Crystal; Case; Method; Remark; Activation energy from the adsorbed state [eV]; ΔE‡ measured from the separated reactants [eV]; Reverse barrier height [eV]
α-quartz SiO2(10-10) with 7.6 vicinal silanols per nm²; "etch step (*O)2Si(OH)2 + H2O(g) → (*O)Si(OH)3 + *OH (H2O breaking the Si-O back bond; once the site has reacted with 1 H2O), 1.31 nm² cell"; RPBE//r²SCAN+rVV10; "r2SCAN+rVV10 missed its lab check on barriers; a higher saddle may lie on the way"; 1.93; 1.60; 1.23